Ca2Rh (I4/mmm, no. 139) by DFT-PBEsol → C13 17.57 GPa, C33 37.51 GPa, C44 13.39 GPa, direction-averaged ω_p 4.766 eV, unscreened plasma energy in the basal plane 4.729 eV, bare c-axis plasma frequency ω_p,c 4.839 eV
TaNb2As5 (Cmc21) by PET-OMat-S (machine-learned potential) → softest optical mode frequency at q = 0 (negative if unstable) 38.87 cm^-1